monoclinic MgZn5O6 in Cm, #8, ε_[001] = +1.2%, uniaxial by PBE -> mean electron mass 0.18 electron masses
tetragonal Sr2HfTiO6 in I4/m, #87 by PBEsol (remark: doubtful) -> mean electron mass 0.76 electron masses
KLiBi2O6 in R32 by PBEsol (remark: doubtful: the gap is so narrow that the bands may be inverted) -> mean electron mass 1.04 electron masses
tetragonal KLaSn2O6 in P4/mmm, #123 by PBEsol -> mean electron mass 0.21 electron masses
monoclinic Ge4S2SeTe in Pm, #6 by rev-vdW-DF2 (remark: doubtful: the gap is so narrow that the bands may be inverted) -> mean electron mass 0.15 electron masses
monoclinic Mg6S2SeTe3 in Cm, #8 by LDA -> mean electron mass 0.20 electron masses
orthorhombic Zr3N2O3 in Cmc21, #36, (001)-plane biaxial strain: -2.25%, cell clamped out of plane by r2SCAN (remark: doubtful) -> mean electron mass 1.11 electron masses
monoclinic LaLuSi2O7 in C2, #5 by revTPSS -> mean electron mass 0.48 electron masses
rhombohedral NaBa3BiO6 in R-3c, #167, +2% [1-100] uniaxial strain, lateral dimensions fixed by LDA -> mean electron mass 0.50 electron masses
ScAl3O6 in Pm by mBJ (remark: doubtful) -> mean electron mass 2.63 electron masses
trigonal InAlSb2 in P3m1, #156, -0.5% isotropic strain within the (0001) plane by PBEsol -> mean electron mass 0.04 electron masses
rhombohedral LaBiFe2O6 in R3, #146 by LDA -> mean electron mass 2.19 electron masses
trigonal Al6P5As in P3m1, #156 by PBEsol+D3 (remark: doubtful: the result may have an error that comes from the set-up or the analysis) -> mean electron mass 0.31 electron masses
rhombohedral GeTiO3 in R-3, #148, -2% isotropic strain within the (0001) plane by PBEsol -> mean electron mass 1.40 electron masses
LiBeBi in P63/mmc by PBE (remark: doubtful) -> mean electron mass 0.33 electron masses
3R-WS2 in R3m, +1% uniaxial strain along [0001] by GFN1-xTB (tight binding) (remark: doubtful) -> mean electron mass 0.60 electron masses